First-principles data

Formula; Symmetry; System; Functional; Calculated E_g [eV]
orthorhombic V₇WCN₅; Amm2; +5.4% shear deformation between [100] and [010]; LAK; 0.0